Simulation summary

1. gaseous SnMe3(acac)⁻, doublet, anion of: (acetylacetonato)trimethyltin: ωB97X-D3(BJ) smallest carbon–tin–oxygen angle 84 °, largest C–Sn–O bond angle 169 °, angle O-Sn-O 85 °
2. gaseous SnMe3(OAc), name: (acetato)trimethyltin: ωB97X-D3(BJ) smallest carbon–tin–oxygen angle 82 °, largest C–Sn–O bond angle 149 °, angle O-Sn-O 52 °